Simulation summary

Formula & Symmetry & Functional & Remark & Highest phonon wavenumber at q = 0 (without LO–TO splitting) [cm⁻¹] \\
\hline
NaMgF3 & Pm-3m & GGA-PBEsol & without LO-TO splitting & 550 \\